Computed values

crystal	space group	case	method	remark	result
indium gallium zinc oxide (InGaZnO₄)	P2/m	gallium self-interstitial (Gaᵢ), with its cations ordered, in its lowest form at each charge	r²SCAN	the same atoms are lower as another defect; not checked against measurements	lowest principal elastic dipole moment at charge +1 and EF = Ev (positive sign: defect expands the lattice) 18.5 eV; elastic dipole tensor, middle principal component, q = +1, EF at VBM, positive if the defect expands the lattice 19.8 eV; largest eigenvalue of the defect force-dipole tensor at charge +1, with the Fermi level at the valence band edge (positive when the defect expands the lattice) 37.6 eV
the aqueous equilibrium [Si(H3SiO4)(OH)3] + H4SiO4 ⇌ [Si(H3SiO4)2(OH)2] + H2O	-	ligand, in any protonation state: silicate	r2SCAN-D4/SMD//B3LYP-D4 with no outer waters	not checked against measurements, and ωB97M-V/SMD's mean absolute error on binding constants is 8.1 log units	logarithm of the equilibrium constant (log_10 K) at 25 °C 1.4
rearranged bare β-Ga₂O₃(010) after HF adsorption to a coverage of 0.7 nm⁻²	-	1.37 nm² cell	RPBE//r2SCAN+rVV10	a rebuilt layer, which a real surface needn't reach	shift of the vacuum level from the unmodified surface, relative to the potential deep in the slab -0.27 eV
V_O in amorphous In-Ga-Zn-O (In:Ga:Zn = 10:1:1 at. ratio)	-	mean over samples, Fermi level at the conduction band minimum, against ½O2	HSE06	a learned potential made the glass; not checked against measurements	formation energy E^f[X^q] of the lowest-energy site, q = +2 1.10 eV; formation energy E^f[X^q] of the lowest-energy site, q = 0 2.21 eV